Calculated properties

| formula | symmetry | system | theory | remark | result |
|---|---|---|---|---|---|
| bixbyite In2O3 | Ia-3 | interstitial Mn, in the lowest form on its migration path | HSE06 | depends on the cell's size; a rival form or path lies close; not checked against measurements | relaxation volume (charge state +3, electron reservoir at the VBM) 12.7 Å^3; ΔV_rel (q = +3, E_F = E_C) 30.5 Å^3 |
| sapphire (alumina) | - | F_O–F_O, most stable configuration of each charge state | HSE06 | not checked against measurements | V_rel (q = 0) 10.6 Å^3; formation energy sensitivity to equibiaxial tensile strain in the (001) plane for the defect with charge 0, ∂E_form/∂ε -373 meV/%; strain sensitivity of the defect formation energy under [100] uniaxial tensile stress, signed minimum over orientations (q = 0) -157 meV/%; rate of change of the formation energy with uniaxial-stress tensile strain along [100], q = 0, highest value over orientations -79 meV/% |
| θ-CuAl2 | I4/mcm | Ag on Cu's site | RPBE | not checked against measurements | relaxation volume 9.3 Å^3; rate of change of formation energy with (001) in-plane biaxial tensile strain -56 meV/%; strain derivative of the defect formation energy under uniaxial tension along [100] -18 meV/% |
| germanium (Ge) | - | B_Ge–As_Ge, most stable configuration of each charge state | r2SCAN | - | V_rel (q = 0) -21.2 Å^3; formation energy sensitivity to equibiaxial tensile strain in the (001) plane for the defect with charge 0, ∂E_form/∂ε 124 meV/%; strain sensitivity of the defect formation energy under [110] uniaxial tensile stress, signed minimum over orientations (q = 0) 60 meV/%; rate of change of the formation energy with uniaxial-stress tensile strain along [110], q = 0, highest value over orientations 61 meV/% |
| aluminum nitride (AlN) | - | V_Al–O_N, most stable configuration of each charge state | r2SCAN | not checked against measurements | relaxation volume (charge state -1, electron reservoir at the VBM) 2.3 Å^3; ΔV_rel (q = -1, E_F = E_C) -4.5 Å^3; slope of defect formation energy vs. (001) biaxial tensile strain, charge state -1, Fermi level at VBM -163 meV/%; lowest slope of formation energy vs. tensile strain among defect orientations, uniaxial stress along [100], charge -1, Fermi level at the valence band maximum -77 meV/%; max ∂E_form/∂ε for [100] uniaxial stress, tension positive, maximum taken over orientations, charge state q = -1, ε_F = VBM -27 meV/% |
| 4H-silicon carbide | - | O_C–O_C, most stable configuration of each charge state | r2SCAN | not checked against measurements | V_rel (q = 0) 3.3 Å^3; formation energy sensitivity to equibiaxial tensile strain in the (001) plane for the defect with charge 0, ∂E_form/∂ε -83 meV/%; strain sensitivity of the defect formation energy under [100] uniaxial tensile stress, signed minimum over orientations (q = 0) -156 meV/%; rate of change of the formation energy with uniaxial-stress tensile strain along [100], q = 0, highest value over orientations 68 meV/% |
| cubic scandium oxide | Ia-3, no. 206 | H_i center, minimum-energy geometry along the jump path | r2SCAN | not checked against measurements | relaxation volume (charge state +1, electron reservoir at the VBM) 2.6 Å^3; ΔV_rel (q = +1, E_F = E_C) 3.9 Å^3 |
| baddeleyite (zirconia) | - | Au_Zr center, most stable configuration of each charge state | HSE06 | not checked against measurements | relaxation volume (charge state -1, electron reservoir at the VBM) 4.0 Å^3; ΔV_rel (q = -1, E_F = E_C) 4.6 Å^3; slope of defect formation energy vs. (001) biaxial tensile strain, charge state -1, Fermi level at VBM -163 meV/%; first derivative of the defect formation energy with respect to tensile strain, [100] uniaxial stress, q = -1, Fermi level pinned at the top of the valence band -23 meV/% |